Calculated properties

GGA-PBEsol predicts that RhCu3 (Cmme, orthorhombic) (6 GPa) has a lattice parameter a of 2.645 angstrom, a b of 4.300 angstrom, a c of 16.83 angstrom, a density of 10.19 g/cm^3, a mean distance to the closest neighbouring atom of 2.451 angstrom and a minimum first-shell coordination distance d_min of Cu of 2.425 angstrom.